Calculated properties

According to DFT-PBE, a (100)-oriented surface of Ni3Fe [Pmmn] (4.0 Å thick film) has a work function of 4.7 eV.

According to DFT-PBEsol, a thin (001)-oriented layer of Li4NH (lithium nitride hydride) (thickness ≈ 10 Å, Na substituted for the outermost Li) has a density of states within about 0.2 eV of the Fermi level of 0.325 states/eV per atom.

According to DFT-PBE, Pb2ZrTiO6 (PZT 50/50) [Imm2] has a hole mass (harmonic mean over directions) of 0.557 m_e and an energy of mixing from PbZrO3 and PbTiO3 in the Amm2 structure of 6.479 meV/atom.

At the DFT-PBE level, V substituting for Ge (5-fold site) in GeO2 [C2/m] (1 in 12) (remark: doubtful) shows a largest spin moment on one atom of 0.647 μB.

According to DFT-PBEsol, a gallium atom occupying a silicon lattice site in alpha-quartz silica [P3221] (sublattice concentration 1/9) has a net spin moment of the cell of 1 μB and a largest spin moment on one atom of 0.175 μB.

At the SCAN level, a cobalt atom occupying a copper lattice site in BaYCu2O5 [P4/mmm] (sublattice concentration 1/8) (remark: doubtful: the cells may be in different spin or electronic states, so their differences needn't come from the stated change) shows a density of states within about 0.4 eV of the Fermi level of 0.190 states/eV per atom and a net spin moment of the cell of 1.999 μB.

At the DFT (LDA) level, a (100)-oriented surface of Mo2Re [Fmmm] (4.7 Å thick film) shows a density of states within about 0.2 eV of the Fermi level of 1.383 states/eV per atom.

At the PBE0@PBE level, a (100)-oriented surface of NbPO5 (niobium oxyphosphate) [P4/nmm] (16.1 Å thick film) shows a computed smallest direct gap of 5.396 eV.

According to vdW-DF, a (100)-oriented surface of Ag2CuSn [Pmn21] (4.6 Å thick film) (remark: doubtful: it includes the strain energy of another functional's geometry) has a surface energy of 0.6 J/m².

At the SCAN level, the (10-10) surface of wurtzite SiGe [P63mc] (13.6 Å film, hydrogen-capped) shows a computed smallest direct gap of 0.929 eV.

According to DFT-r2SCAN, a (010)-oriented surface of NbMo [Cmmm] (9.1 Å thick film) has a work function of 4.5 eV.

At the PET-OMat-S (machine-learned potential) level, B substituting for Si (next to 1 Ge and 3 Si) in GeSi3 [Cmcm] (1 in 24) shows a substitution energy of 0.6 eV.